Sc3RhGaAl2Sn2 in Amm2
functional: PET-OMat-S (machine-learned potential)
lowest zone-center optical phonon frequency (negative if imaginary): 92.03 cm⁻¹